First-principles data

DFT (PBEsol) run on As₃Co₂Ni₂P [Pmm2], at 15 gigapascals finished: DOS near E_F (about ±0.2 eV) = 0.553 states/eV per atom
DFT (PBE) run on FeMnNi₆ [P4/mmm] finished: DOS near E_F (about ±0.2 eV) = 0.741 states/eV per atom, near-E_F spin polarization = -39.29 %, largest on-site spin moment = 3.374 Bohr magnetons
DFT (PBEsol) run on Ru3Co2Ni [P-3m1], on the lattice of Fe3Co2Ni finished: DOS near E_F (about ±0.2 eV) = 1.297 states/eV per atom, near-E_F spin polarization = -34.10 %, largest on-site spin moment = 1.191 Bohr magnetons
MS2 run on C₂NNb₃Ta₃ [P3] finished: DOS near E_F (about ±0.2 eV) = 0.331 states/eV per atom
DFT (PBEsol) run on TaNbC2 [Pmm2] finished: DOS near E_F (about ±0.2 eV) = 0.809 states/eV per atom
vdW-DF2 run on CuMg [P4mm] (remark: doubtful) finished: DOS near E_F (about ±0.2 eV) = 0.328 states/eV per atom
SCAN run on InMn₆Sn [P-6m2] (remark: not the ground state) finished: DOS near E_F (about ±0.2 eV) = 0.787 states/eV per atom, near-E_F spin polarization = -45.50 %, largest on-site spin moment = 3.162 Bohr magnetons
DFT-LDA run on AgO₃Sc [Pm-3m] (remark: doubtful) finished: DOS near E_F (about ±0.2 eV) = 0.270 states/eV per atom
DFT-LDA run on LaPd2As2 [I4/mmm], +2% biaxial strain in the (001) plane, other dimensions held finished: DOS near E_F (about ±0.2 eV) = 0.329 states/eV per atom, energy relative to the unstrained structure = 11.66 meV atom⁻¹, mean in-plane stress (negative in compression) = 4.740 GPa
DFT (PBE) run on BaBiMnP [I4/mmm] (remark: not the ground state) finished: DOS near E_F (about ±0.2 eV) = 0.667 states/eV per atom, near-E_F spin polarization = -11.98 %, largest on-site spin moment = 3.391 Bohr magnetons
DFT (PBEsol) run on Ge [P63/mmc] finished: DOS near E_F (about ±0.2 eV) = 0.454 states/eV per atom
DFT (PBEsol) run on NbAl [Cmmm] finished: DOS near E_F (about ±0.2 eV) = 0.464 states/eV per atom
r2SCAN meta-GGA run on VSSe, sheet (remark: doubtful) finished: DOS near E_F (about ±0.2 eV) = 0.359 states/eV per atom, largest on-site spin moment = 1.221 Bohr magnetons
DFT-LDA run on Mn2AlSb [P21], +1.6% biaxial strain in the (100) plane finished: DOS near E_F (about ±0.2 eV) = 0.640 states/eV per atom, near-E_F spin polarization = -22.86 %, largest on-site spin moment = 2.685 Bohr magnetons
optB86b-vdW run on CGe₂Si₂ [R3m], (0001) biaxial strain, ε_∥ = -3%, ε_⊥ = 0 finished: DOS near E_F (about ±0.2 eV) = 0.202 states/eV per atom
DFT-LDA run on Mo₄Ta₃Ti [Cmm2], under biaxial strain of +1% in the (010) plane finished: DOS near E_F (about ±0.2 eV) = 0.935 states/eV per atom
PW91 run on Ba₂NbO₆Ru [P4/mmm] finished: DOS near E_F (about ±0.2 eV) = 0.248 states/eV per atom, near-E_F spin polarization = -42.06 %, largest on-site spin moment = 0.988 Bohr magnetons
AM05 run on OsPTi [P-62m] finished: DOS near E_F (about ±0.2 eV) = 0.715 states/eV per atom
RPBE run on S₄SnTa, nanosheet finished: DOS near E_F (about ±0.2 eV) = 0.486 states/eV per atom
r2SCAN meta-GGA run on RhPtCuAl [F-43m], at 9 GPa finished: DOS near E_F (about ±0.2 eV) = 0.567 states/eV per atom, avg. Fermi velocity v_F = 4.621 10⁵ m/s
DFT-LDA run on HfZr [P-6m2], under biaxial strain of +1% in the (0001) plane finished: DOS near E_F (about ±0.2 eV) = 0.897 states/eV per atom, avg. Fermi velocity v_F = 3.040 10⁵ m/s, energy relative to the unstrained structure = 2.668 meV atom⁻¹, mean in-plane stress (negative in compression) = 1.792 GPa
DFT (PBE) run on Hf₃N₄Zr [Cmmm], [001] axis strained uniaxially by +1% finished: DOS near E_F (about ±0.2 eV) = 0.323 states/eV per atom, energy relative to the unstrained structure = 1.310 meV atom⁻¹, uniaxial stress (+ tensile, − compressive) = 3.423 GPa
DFT (PBEsol) run on TiPtP2Cl2 [P2/m] (remark: doubtful) finished: DOS near E_F (about ±0.2 eV) = 0.281 states/eV per atom
PBE+D3(BJ) run on CaHgI₃ [R3c] finished: DOS near E_F (about ±0.2 eV) = 0.466 states/eV per atom
DFT-LDA run on GeHg₂O₅Sn [P3m1] finished: DOS near E_F (about ±0.2 eV) = 0.162 states/eV per atom
r2SCAN meta-GGA run on Hg2Mn2SeTe3 [P3m1] (remark: doubtful: it relaxed to a cell whose proportions differ from the given one's by over 8%) finished: DOS near E_F (about ±0.2 eV) = 0.299 states/eV per atom, near-E_F spin polarization = 77.15 %, largest on-site spin moment = 3.518 Bohr magnetons
DFT (PBEsol) run on C₄NbTa₂Ti [Cm], under biaxial strain of -3% in the (010) plane finished: DOS near E_F (about ±0.2 eV) = 0.307 states/eV per atom, energy relative to the unstrained structure = 44.21 meV atom⁻¹, mean in-plane stress (negative in compression) = -22.60 GPa
r2SCAN meta-GGA run on BRe₃ [Cmcm], at 9 gigapascals finished: DOS near E_F (about ±0.2 eV) = 0.514 states/eV per atom
DFT (PBEsol) run on CdCu2O3 [I-4m2] finished: DOS near E_F (about ±0.2 eV) = 0.999 states/eV per atom, largest on-site spin moment = 0.000 Bohr magnetons
DFT (PBE) run on C₃Ge₅Si₂ [R3m], [0001]–[11-20] shear strain: +2.4% finished: DOS near E_F (about ±0.2 eV) = 0.185 states/eV per atom, energy relative to the unstrained structure = 1.287 meV atom⁻¹, shearing stress (τ) = 0.978 GPa
DFT (PBEsol) run on N₃Ru₂Ta₄ [C2/m] finished: DOS near E_F (about ±0.2 eV) = 0.596 states/eV per atom
rSCAN run on GePt₆Si₂ [P-6], under biaxial strain of -1.5% in the (0001) plane finished: DOS near E_F (about ±0.2 eV) = 0.195 states/eV per atom